First-principles data

r2SCAN meta-GGA gives BaMg2Bi2 (P-3m1) (temperature: 300) a lattice thermal conductivity along c at 300 K by the Boltzmann equation in r2SCAN of 6.17 W/(m K).
r2SCAN meta-GGA gives CuPt2S4 (P2/m) (temperature: 300) a lattice thermal conductivity along c at 300 K by the Boltzmann equation in r2SCAN of 8.04 W/(m K).
r2SCAN meta-GGA predicts that Cu2CdGeTe3S (Cm) (temperature: 300) has a lattice thermal conductivity along c at 300 K by the Boltzmann equation in r2SCAN of 3.76 W/(m K).